First-principles data

r²SCAN run on Pd3PtAu12 [P4/mmm] finished: imaginary part of the interband dielectric function at 3 eV = 12, imaginary part of the interband dielectric function at 5 eV = 5.2
r²SCAN run on Mg3IrCu [Cmcm] finished: imaginary part of the interband dielectric function at 0.5 eV = 95, imaginary part of the interband dielectric function at 0.75 eV = 61, imaginary part of the interband dielectric function at 1 eV = 37, imaginary part of the interband dielectric function at 1.25 eV = 23, imaginary part of the interband dielectric function at 1.5 eV = 16, imaginary part of the interband dielectric function at 2 eV = 12
r2SCAN+rVV10 run on GeTe [#166] finished: imaginary part of the interband dielectric function at 3 eV = 28, imaginary part of the interband dielectric function at 5 eV = 6.1
r²SCAN run on Hf-Au-Ga compound Hf4AuGa3 [#25] finished: imaginary part of the interband dielectric function at 3 eV = 9.7, imaginary part of the interband dielectric function at 5 eV = 9.6
r²SCAN run on CuAu12Zn3 [P4/mmm] finished: imaginary part of the interband dielectric function at 3 eV = 9.8, imaginary part of the interband dielectric function at 5 eV = 4.7
r²SCAN run on TiCoCuGa [F-43m] finished: imaginary part of the interband dielectric function at 0.5 eV = 53, imaginary part of the interband dielectric function at 0.75 eV = 44, imaginary part of the interband dielectric function at 1 eV = 52, imaginary part of the interband dielectric function at 1.25 eV = 28, imaginary part of the interband dielectric function at 1.5 eV = 20, imaginary part of the interband dielectric function at 2 eV = 15
r²SCAN run on dysprosium selenide (Dy3Se4) [#220] finished: imaginary part of the interband dielectric function at 0.5 eV = 15, imaginary part of the interband dielectric function at 0.75 eV = 3.4, imaginary part of the interband dielectric function at 1 eV = 7.3, imaginary part of the interband dielectric function at 1.25 eV = 5.5, imaginary part of the interband dielectric function at 1.5 eV = 2.3, imaginary part of the interband dielectric function at 2 eV = 3.6
r²SCAN run on Pt-Zr-Ga compound Pt2ZrGa [#63] finished: imaginary part of the interband dielectric function at 3 eV = 19, imaginary part of the interband dielectric function at 5 eV = 10
r²SCAN run on Mg-In-Bi compound Mg4In3Bi [#51] finished: imaginary part of the interband dielectric function at 0.5 eV = 171, imaginary part of the interband dielectric function at 0.75 eV = 84, imaginary part of the interband dielectric function at 1 eV = 54, imaginary part of the interband dielectric function at 1.25 eV = 33, imaginary part of the interband dielectric function at 1.5 eV = 26, imaginary part of the interband dielectric function at 2 eV = 20
r²SCAN run on Mg-Hf compound Mg3Hf5 [#25] finished: imaginary part of the interband dielectric function at 3 eV = 13, imaginary part of the interband dielectric function at 5 eV = 5.9
r²SCAN run on La6RuRh2Pt [R3] finished: imaginary part of the interband dielectric function at 0.5 eV = 47, imaginary part of the interband dielectric function at 0.75 eV = 32, imaginary part of the interband dielectric function at 1 eV = 31, imaginary part of the interband dielectric function at 1.25 eV = 28, imaginary part of the interband dielectric function at 1.5 eV = 24, imaginary part of the interband dielectric function at 2 eV = 18
r²SCAN run on La-Y-Ag-Sn compound LaYAg2Sn2 [#156] finished: imaginary part of the interband dielectric function at 0.5 eV = 4.1, imaginary part of the interband dielectric function at 0.75 eV = 15, imaginary part of the interband dielectric function at 1 eV = 13, imaginary part of the interband dielectric function at 1.25 eV = 18, imaginary part of the interband dielectric function at 1.5 eV = 31, imaginary part of the interband dielectric function at 2 eV = 23